{"formula": "MoHCp adsorbed on Mo(111)", "xc": "rev-vdW-DF2", "shortest bond from adsorbate Mo to surface Mo [Å]": 2.65, "shortest bond from adsorbate H to surface Mo [Å]": 1.98, "longest Mo-C bond length within the adsorbate [Å]": 2.37, "longest C-C bond length within the adsorbate [Å]": 1.44, "Mo-H bond length within the adsorbate [Å]": 1.93}